Calculated properties

| Formula | Space group | System | Method | Frequency ω at which the normalized cumulative κ_L reaches 50% [1/cm] | Frequency ω at which the normalized cumulative κ_L reaches 90% [1/cm] |
|---|---|---|---|---|---|
| Sb2S3 | P-1 | at 300 K | r2SCAN+rVV10 | 23 | 97 |
| trigonal Cr2Se3 | P-31c | 300 K | r²SCAN | 56 | 106 |
| orthorhombic TiLi4O4 | Cmcm | 300 K | r²SCAN | 91 | 242 |
| orthorhombic Te2SO7 | Pmn2_1 | 300 K | r2SCAN+rVV10 | 41 | 250 |
| orthorhombic Ti2BaO5 | Pnma | 600 K | r²SCAN | 61 | 438 |
| monoclinic NiAgF6 | P2_1/c | 600 K | r2SCAN+U | 62 | 151 |
| tetragonal ordered BaZr0.5Ti0.5N2 | P4mm | 300 K | r²SCAN | 57 | 353 |
| B2 AlNi | - | 300 K | r²SCAN | 105 | 168 |